Simulation summary

tetragonal PtHg2 (P4/mmm), (100)-oriented surface
functional: r2SCAN
remark: on (100), nearest to Pt
dissociation barrier of adsorbed H2S (r2SCAN): 0.22 eV
DFT-r2SCAN transition-state energy for bond cleavage in H2S: -0.05 eV
energy of dissociatively adsorbed H2S with adjacent fragments, using the r²SCAN functional: -0.51 eV

NiBe3 (Pmma), (100) surface
functional: r2SCAN
remark: on the second side of (100), nearest to Be and Ni
dissociation barrier of adsorbed H2S (r2SCAN): 0.27 eV
DFT-r2SCAN transition-state energy for bond cleavage in H2S: -0.18 eV

trigonal Co2Ni (P-3m1), (0001)-oriented surface
functional: r2SCAN
remark: on (0001), nearest to Ni
dissociation barrier of adsorbed H2S (r2SCAN): 0.07 eV
DFT-r2SCAN transition-state energy for bond cleavage in H2S: -0.42 eV

rhombohedral MnPd6Pb (R-3m), (0001)-oriented surface
functional: r2SCAN
remark: on (0001), next to Pd
dissociation barrier of adsorbed H2S (r2SCAN): 0.14 eV
DFT-r2SCAN transition-state energy for bond cleavage in H2S: -0.29 eV
energy of dissociatively adsorbed H2S with adjacent fragments, using the r²SCAN functional: -1.00 eV

MgPd5Te (P4/mmm), (001) surface
functional: r2SCAN
remark: on (001), next to Pd
dissociation barrier of adsorbed H2S (r2SCAN): 0.19 eV
DFT-r2SCAN transition-state energy for bond cleavage in H2S: -0.13 eV

tetragonal MnPd2Zn (I4/mmm), (112)-oriented surface
functional: r2SCAN
remark: on (112), S next to Mn, H to Pd
dissociation barrier of adsorbed H2S (r2SCAN): 0.17 eV
DFT-r2SCAN transition-state energy for bond cleavage in H2S: -0.32 eV

Hf7Pd35Te12 (I4/mmm), (001) surface
functional: r2SCAN
remark: on (001), next to Te
dissociation barrier of adsorbed H2S (r2SCAN): 1.94 eV
dissociative adsorption barrier of gas-phase H2S (r2SCAN): 1.84 eV
energy of dissociatively adsorbed H2S with adjacent fragments, using the r²SCAN functional: 1.60 eV
DFT-r2SCAN transition-state energy for bond cleavage in H2S: 1.84 eV

hexagonal Co2NiSn3 (P6/mmm), (0001)-oriented surface
functional: r2SCAN
remark: on the Ni3Sn side of (0001), nearest to Ni
dissociation barrier of adsorbed H2S (r2SCAN): 0.12 eV
DFT-r2SCAN transition-state energy for bond cleavage in H2S: -0.08 eV